Calculated properties

crystal, case, theory, remark, result
AlN(101̄0) (clean surface), "Cl atom (bonded to Si, and to Al of the surface) of intact adsorbed SiHCl3, surface concentration Γ = 1.08 nm⁻²", r2SCAN+rVV10, "partly dissociated, with a bond stretched by over 18%; at best metastable, as a reacted form is lower", interatomic distance between bonded Cl and Si atoms 2.51 angstrom; distance from adsorbate Cl to the bonded surface Al atom 2.26 angstrom; height above the topmost non-hydrogen atom of the adsorbate-free surface 2.1 angstrom
rutile SnO₂(110) hydroxylated to 4.7 terminal OH and 4.7 bridging OH per nm², "Cl atom (in Cl5Si2; bonded to Si; one of 5 alike) of the adsorbed product of the step O-H* + Si2Cl6 → O-Si(SiCl3)Cl2* + HCl (SiCl3 = trichlorosilyl), surface concentration Γ = 0.78 nm⁻²", r2SCAN+rVV10, the product may have lower forms, interatomic distance between bonded Cl and Si atoms 2.04 angstrom; height above the topmost non-hydrogen atom of the adsorbate-free surface 2.5 angstrom
hydroxylated anatase TiO₂(001) slab with 4.7 terminally bound OH per nm² of surface, "Cl atom (bonded to Si; one of 2 alike) of intact adsorbed SiCl4, surface concentration Γ = 0.78 nm⁻²", r2SCAN+rVV10, the real surface's full reconstruction is left out, interatomic distance between bonded Cl and Si atoms 2.04 angstrom; height above the topmost non-hydrogen atom of the adsorbate-free surface 2.0 angstrom
monoclinic HfO₂(1̄11) hydroxylated to 2.3 bridged and 2.3 terminal OH groups/nm², "Cl atom (bonded to Si, and to Hf of the surface) of intact adsorbed SiCl2, surface concentration Γ = 0.76 nm⁻²", r2SCAN+rVV10, "at best metastable, as a reacted form is lower", interatomic distance between bonded Cl and Si atoms 2.40 angstrom; distance from adsorbate Cl to the bonded surface Hf atom 2.68 angstrom; height above the topmost non-hydrogen atom of the adsorbate-free surface 1.0 angstrom
TiN(111) with a complete NH monolayer at the would-be N positions, "Cl atom (in ClH2Si; bonded to Si; accepting 2 H bonds from N) of the adsorbed product of the step N-H* + SiH2Cl2 → N-SiH2Cl* + HCl, surface concentration Γ = 1.08 nm⁻²", r2SCAN+rVV10, an idealized termination; the product may have lower forms, "interatomic distance between bonded Cl and Si atoms 2.11 angstrom; shortest HB length rHB (H to acceptor, accepted from N–H) 2.55 angstrom; height above the topmost non-hydrogen atom of the adsorbate-free surface 2.8 angstrom"
bare Ir(111), "Cl atom (bonded to Si, and to Ir of the surface) of intact adsorbed SiMe2Cl2, coverage 0.98 per nm²", r2SCAN+rVV10, "at best metastable, as a reacted form is lower", interatomic distance between bonded Cl and Si atoms 2.12 angstrom; distance from adsorbate Cl to the bonded surface Ir atom 2.62 angstrom; height above the topmost non-hydrogen atom of the adsorbate-free surface 2.6 angstrom